[DFT-r2SCAN] cubic diamond (C), substitutional O dopant paired with a substitutional O dopant, lowest-energy configuration for each charge state: algebraically smallest eigenvalue of P_ij, the elastic dipole tensor, in the +1 charge state with E_F at the valence-band edge (positive if the crystal expands) = -4.9 eV, P_2 (principal elastic dipole components ordered P_1 ≤ P_2 ≤ P_3, positive = expansive), q = +1, E_F = E_VBM = 17.3 eV, largest eigenvalue of the defect force-dipole tensor at charge +1, with the Fermi level at the valence band edge (positive when the defect expands the lattice) = 25.3 eV
[DFT-PBEsol] aluminum nitride (AlN), N vacancy paired with a C substitutional on N, at the lowest point of the migration energy curve (remark: a rival form or path lies close; not checked against measurements): algebraically smallest eigenvalue of P_ij, the elastic dipole tensor, in the +2 charge state with E_F at the valence-band edge (positive if the crystal expands) = 9.8 eV, P_2 (principal elastic dipole components ordered P_1 ≤ P_2 ≤ P_3, positive = expansive), q = +2, E_F = E_VBM = 10.1 eV, largest eigenvalue of the defect force-dipole tensor at charge +2, with the Fermi level at the valence band edge (positive when the defect expands the lattice) = 22.2 eV
[DD-r2SCAN] alpha-quartz O2Si, vanadium substitutional on Si, lowest-energy configuration for each charge state (remark: the supercell may bias an open shell's anisotropy; not checked against measurements): algebraically smallest eigenvalue of P_ij, the elastic dipole tensor, in the 0 charge state (positive if the crystal expands) = 0.2 eV, intermediate eigenvalue of the elastic dipole tensor in charge state 0 (positive for lattice expansion) = 1.1 eV, largest principal value of the elastic dipole tensor in charge state 0 (positive for lattice expansion) = 5.7 eV
[DFT-HSE06] zinc-blende SiGe (space group F-43m), B on Ge's site next to Sb on Si's site, an ordered alloy, in its lowest form at each charge (remark: not checked against measurements): algebraically smallest eigenvalue of P_ij, the elastic dipole tensor, in the 0 charge state (positive if the crystal expands) = -5.3 eV, intermediate eigenvalue of the elastic dipole tensor in charge state 0 (positive for lattice expansion) = -5.3 eV, largest principal value of the elastic dipole tensor in charge state 0 (positive for lattice expansion) = -3.5 eV
[DD-r2SCAN] corundum (Al2O3), As substitutional on O, lowest-energy configuration for each charge state (remark: the supercell may bias an open shell's anisotropy; not checked against measurements): algebraically smallest eigenvalue of P_ij, the elastic dipole tensor, in the 0 charge state (positive if the crystal expands) = 19.5 eV, intermediate eigenvalue of the elastic dipole tensor in charge state 0 (positive for lattice expansion) = 35.3 eV, largest principal value of the elastic dipole tensor in charge state 0 (positive for lattice expansion) = 45.3 eV
[DFT-r2SCAN] baddeleyite (O2Zr), O vacancy paired with a Cl substitutional on O, lowest-energy configuration for each charge state (remark: not checked against measurements): algebraically smallest eigenvalue of P_ij, the elastic dipole tensor, in the +1 charge state with E_F at the valence-band edge (positive if the crystal expands) = 1.5 eV, P_2 (principal elastic dipole components ordered P_1 ≤ P_2 ≤ P_3, positive = expansive), q = +1, E_F = E_VBM = 14.8 eV, largest eigenvalue of the defect force-dipole tensor at charge +1, with the Fermi level at the valence band edge (positive when the defect expands the lattice) = 18.2 eV
[DFT-r2SCAN] beta-Ga2O3 (space group C2/m), Os on Ga's site, in its lowest form at each charge (remark: the supercell may bias an open shell's anisotropy; not checked against measurements): algebraically smallest eigenvalue of P_ij, the elastic dipole tensor, in the +2 charge state with E_F at the valence-band edge (positive if the crystal expands) = 2.2 eV, P_2 (principal elastic dipole components ordered P_1 ≤ P_2 ≤ P_3, positive = expansive), q = +2, E_F = E_VBM = 5.9 eV, largest eigenvalue of the defect force-dipole tensor at charge +2, with the Fermi level at the valence band edge (positive when the defect expands the lattice) = 6.1 eV
[DFT-PBEsol] ordered Hf0.5Zr0.5O2 (space group Pc), Ta in an interstitial position, chemically ordered alloy, most stable configuration on the diffusion path (remark: a rival form or path lies close; the supercell may bias an open shell's anisotropy; not checked against measurements): algebraically smallest eigenvalue of P_ij, the elastic dipole tensor, in the +2 charge state with E_F at the valence-band edge (positive if the crystal expands) = 18.2 eV, P_2 (principal elastic dipole components ordered P_1 ≤ P_2 ≤ P_3, positive = expansive), q = +2, E_F = E_VBM = 24.4 eV, largest eigenvalue of the defect force-dipole tensor at charge +2, with the Fermi level at the valence band edge (positive when the defect expands the lattice) = 28.6 eV
[DD-r2SCAN] magnesium oxide (MgO), N substitutional on O, lowest-energy configuration for each charge state (remark: the supercell may bias an open shell's anisotropy; not checked against measurements): algebraically smallest eigenvalue of P_ij, the elastic dipole tensor, in the +1 charge state with E_F at the valence-band edge (positive if the crystal expands) = 2.7 eV, P_2 (principal elastic dipole components ordered P_1 ≤ P_2 ≤ P_3, positive = expansive), q = +1, E_F = E_VBM = 2.7 eV, largest eigenvalue of the defect force-dipole tensor at charge +1, with the Fermi level at the valence band edge (positive when the defect expands the lattice) = 9.9 eV
[DFT-HSE06] diamond cubic Si (space group Fd-3m), Y on Si's site, in its lowest form at each charge: algebraically smallest eigenvalue of P_ij, the elastic dipole tensor, in the 0 charge state (positive if the crystal expands) = 4.8 eV, intermediate eigenvalue of the elastic dipole tensor in charge state 0 (positive for lattice expansion) = 6.1 eV, largest principal value of the elastic dipole tensor in charge state 0 (positive for lattice expansion) = 10.1 eV
[RPBE] Al, Nb–vacancy pair, at the lowest point of the migration energy curve (remark: the same calculation in PBEsol missed its lab check): minimum principal component of the elastic dipole tensor (positive = expansive) = -3.6 eV, second-largest principal component of the elastic dipole tensor (positive if the defect expands the lattice) = -2.2 eV, elastic dipole tensor, max. principal value (> 0 for expansion) = -2.2 eV
[DFT-HSE06] cubic O3Y2, Mn substitutional on Y, lowest-energy configuration for each charge state (remark: the supercell may bias an open shell's anisotropy; not checked against measurements): algebraically smallest eigenvalue of P_ij, the elastic dipole tensor, in the -1 charge state with E_F at the valence-band edge (positive if the crystal expands) = -3.5 eV, P_2 (principal elastic dipole components ordered P_1 ≤ P_2 ≤ P_3, positive = expansive), q = -1, E_F = E_VBM = -3.5 eV, largest eigenvalue of the defect force-dipole tensor at charge -1, with the Fermi level at the valence band edge (positive when the defect expands the lattice) = -0.2 eV
[DFT-r2SCAN] wurtzite GaN (space group P63mc), interstitial F next to interstitial H, in its lowest form at each charge (remark: not checked against measurements): algebraically smallest eigenvalue of P_ij, the elastic dipole tensor, in the 0 charge state (positive if the crystal expands) = 11.0 eV, intermediate eigenvalue of the elastic dipole tensor in charge state 0 (positive for lattice expansion) = 11.6 eV, largest principal value of the elastic dipole tensor in charge state 0 (positive for lattice expansion) = 24.2 eV
[DFT-r2SCAN] β-Si3N4 (space group P63/m), Al on Si's site next to interstitial O, in its lowest form at each charge (remark: the supercell may bias an open shell's anisotropy; not checked against measurements): algebraically smallest eigenvalue of P_ij, the elastic dipole tensor, in the +1 charge state with E_F at the valence-band edge (positive if the crystal expands) = 10.1 eV, P_2 (principal elastic dipole components ordered P_1 ≤ P_2 ≤ P_3, positive = expansive), q = +1, E_F = E_VBM = 10.8 eV, largest eigenvalue of the defect force-dipole tensor at charge +1, with the Fermi level at the valence band edge (positive when the defect expands the lattice) = 13.0 eV
[DFT-HSE06] InGaZnO4 (space group P2/m), Hf on In's site next to a vacancy of In, with its cations ordered, in its lowest form at each charge (remark: the supercell may bias an open shell's anisotropy; not checked against measurements): algebraically smallest eigenvalue of P_ij, the elastic dipole tensor, in the -1 charge state with E_F at the valence-band edge (positive if the crystal expands) = -2.0 eV, P_2 (principal elastic dipole components ordered P_1 ≤ P_2 ≤ P_3, positive = expansive), q = -1, E_F = E_VBM = 0.7 eV, largest eigenvalue of the defect force-dipole tensor at charge -1, with the Fermi level at the valence band edge (positive when the defect expands the lattice) = 3.0 eV
[DFT-r2SCAN] Si2N2O (space group Cmc21), Ge on Si's site, in its lowest form at each charge (remark: not checked against measurements): algebraically smallest eigenvalue of P_ij, the elastic dipole tensor, in the 0 charge state (positive if the crystal expands) = 2.8 eV, intermediate eigenvalue of the elastic dipole tensor in charge state 0 (positive for lattice expansion) = 3.9 eV, largest principal value of the elastic dipole tensor in charge state 0 (positive for lattice expansion) = 4.4 eV
[DFT-HSE06] hexagonal La2O3 (space group P-3m1), La vacancy paired with a Ga substitutional on La, at the lowest point of the migration energy curve (remark: a rival form or path lies close; not checked against measurements): algebraically smallest eigenvalue of P_ij, the elastic dipole tensor, in the -3 charge state with E_F at the valence-band edge (positive if the crystal expands) = -4.7 eV, P_2 (principal elastic dipole components ordered P_1 ≤ P_2 ≤ P_3, positive = expansive), q = -3, E_F = E_VBM = 0.0 eV, largest eigenvalue of the defect force-dipole tensor at charge -3, with the Fermi level at the valence band edge (positive when the defect expands the lattice) = 3.6 eV
[DD-r2SCAN] m-HfO2, Se substitutional on O, lowest-energy configuration for each charge state (remark: the supercell may bias an open shell's anisotropy; not checked against measurements): algebraically smallest eigenvalue of P_ij, the elastic dipole tensor, in the -1 charge state with E_F at the valence-band edge (positive if the crystal expands) = 4.6 eV, P_2 (principal elastic dipole components ordered P_1 ≤ P_2 ≤ P_3, positive = expansive), q = -1, E_F = E_VBM = 15.4 eV, largest eigenvalue of the defect force-dipole tensor at charge -1, with the Fermi level at the valence band edge (positive when the defect expands the lattice) = 28.2 eV
[DFT-r2SCAN] B20 CoSi (space group P213), Ge substitutional on Si (remark: a doubtful electronic state; not checked against measurements): minimum principal component of the elastic dipole tensor (positive = expansive) = 4.0 eV, second-largest principal component of the elastic dipole tensor (positive if the defect expands the lattice) = 4.0 eV, elastic dipole tensor, max. principal value (> 0 for expansion) = 4.9 eV
[DFT-PBEsol] Mo (space group Im-3m), Cu on Mo's site next to a vacancy of Mo, in the lowest form on its migration path (remark: this method missed its lab check): minimum principal component of the elastic dipole tensor (positive = expansive) = -16.4 eV, second-largest principal component of the elastic dipole tensor (positive if the defect expands the lattice) = -15.2 eV, elastic dipole tensor, max. principal value (> 0 for expansion) = -15.2 eV
[DFT-PBEsol] Ru, Ni–vacancy pair, at the lowest point of the migration energy curve (remark: a rival form or path lies close; this method missed its lab check): minimum principal component of the elastic dipole tensor (positive = expansive) = -15.1 eV, second-largest principal component of the elastic dipole tensor (positive if the defect expands the lattice) = -14.6 eV, elastic dipole tensor, max. principal value (> 0 for expansion) = -11.2 eV
[DD-r2SCAN] zinc telluride (ZnTe), H in an interstitial position, lowest-energy configuration for each charge state (remark: not checked against measurements): algebraically smallest eigenvalue of P_ij, the elastic dipole tensor, in the +1 charge state with E_F at the valence-band edge (positive if the crystal expands) = 5.1 eV, P_2 (principal elastic dipole components ordered P_1 ≤ P_2 ≤ P_3, positive = expansive), q = +1, E_F = E_VBM = 5.1 eV, largest eigenvalue of the defect force-dipole tensor at charge +1, with the Fermi level at the valence band edge (positive when the defect expands the lattice) = 7.2 eV
[DFT-HSE06] α-quartz GeO2, H in an interstitial position paired with a F substitutional on O, lowest-energy configuration for each charge state (remark: not checked against measurements): algebraically smallest eigenvalue of P_ij, the elastic dipole tensor, in the 0 charge state (positive if the crystal expands) = -2.0 eV, intermediate eigenvalue of the elastic dipole tensor in charge state 0 (positive for lattice expansion) = 2.5 eV, largest principal value of the elastic dipole tensor in charge state 0 (positive for lattice expansion) = 10.6 eV
[DFT-r2SCAN] 4H-CSi, Si vacancy paired with an Al substitutional on Si, at the lowest point of the migration energy curve (remark: a rival form or path lies close; the pair may not be bound; the supercell may bias an open shell's anisotropy; not checked against measurements): algebraically smallest eigenvalue of P_ij, the elastic dipole tensor, in the -1 charge state with E_F at the valence-band edge (positive if the crystal expands) = -21.5 eV, P_2 (principal elastic dipole components ordered P_1 ≤ P_2 ≤ P_3, positive = expansive), q = -1, E_F = E_VBM = -6.9 eV, largest eigenvalue of the defect force-dipole tensor at charge -1, with the Fermi level at the valence band edge (positive when the defect expands the lattice) = 6.1 eV
[DFT-r2SCAN] diamond-cubic Ge (space group Fd-3m), B on Ge's site next to interstitial H, in its lowest form at each charge: algebraically smallest eigenvalue of P_ij, the elastic dipole tensor, in the 0 charge state (positive if the crystal expands) = -6.2 eV, intermediate eigenvalue of the elastic dipole tensor in charge state 0 (positive for lattice expansion) = -6.2 eV, largest principal value of the elastic dipole tensor in charge state 0 (positive for lattice expansion) = -0.8 eV
[DFT-HSE06] aluminum arsenide (AlAs), Al vacancy, lowest-energy configuration for each charge state (remark: the spin is unsure; not checked against measurements): algebraically smallest eigenvalue of P_ij, the elastic dipole tensor, in the -1 charge state with E_F at the valence-band edge (positive if the crystal expands) = -5.0 eV, P_2 (principal elastic dipole components ordered P_1 ≤ P_2 ≤ P_3, positive = expansive), q = -1, E_F = E_VBM = -5.0 eV, largest eigenvalue of the defect force-dipole tensor at charge -1, with the Fermi level at the valence band edge (positive when the defect expands the lattice) = -0.2 eV
[DD-r2SCAN] gallium arsenide (GaAs), Ga vacancy, lowest-energy configuration for each charge state: algebraically smallest eigenvalue of P_ij, the elastic dipole tensor, in the -1 charge state with E_F at the valence-band edge (positive if the crystal expands) = -7.3 eV, P_2 (principal elastic dipole components ordered P_1 ≤ P_2 ≤ P_3, positive = expansive), q = -1, E_F = E_VBM = -7.0 eV, largest eigenvalue of the defect force-dipole tensor at charge -1, with the Fermi level at the valence band edge (positive when the defect expands the lattice) = -1.9 eV
[DFT-r2SCAN] bixbyite In2O3 (space group Ia-3), Ni on In's site, in its lowest form at each charge (remark: not checked against measurements): algebraically smallest eigenvalue of P_ij, the elastic dipole tensor, in the +1 charge state with E_F at the valence-band edge (positive if the crystal expands) = -13.9 eV, P_2 (principal elastic dipole components ordered P_1 ≤ P_2 ≤ P_3, positive = expansive), q = +1, E_F = E_VBM = -13.9 eV, largest eigenvalue of the defect force-dipole tensor at charge +1, with the Fermi level at the valence band edge (positive when the defect expands the lattice) = -10.6 eV
[DFT-HSE06] tetragonal rutile O2Sn, Cu substitutional on Sn, lowest-energy configuration for each charge state (remark: the spin is unsure; the supercell may bias an open shell's anisotropy; not checked against measurements): algebraically smallest eigenvalue of P_ij, the elastic dipole tensor, in the 0 charge state (positive if the crystal expands) = -9.2 eV, intermediate eigenvalue of the elastic dipole tensor in charge state 0 (positive for lattice expansion) = -5.7 eV, largest principal value of the elastic dipole tensor in charge state 0 (positive for lattice expansion) = -1.0 eV